DFT results

We ran vdW-DF3-opt2 on Al5As2InN4 (#146) and found that its energy of formation is -0.8 eV per atom. We ran GGA-PBEsol on Li2O (dilithium oxide) (#136) (+2% biaxial strain in the (001) plane) and found that its energy relative to the unstrained cell is 2.409 meV/atom and its mean in-plane stress, positive in tension is 2.526 GPa. When Ba4Cl4ISb (#8) is calculated with TPSSh, the calculated band gap is 2.3 eV. We ran r²SCAN on Ir7Zr (#225) and found that its electron-phonon coupling constant λ is 0.434 and its electrons' mean free path at 300 K is 7.954 nm.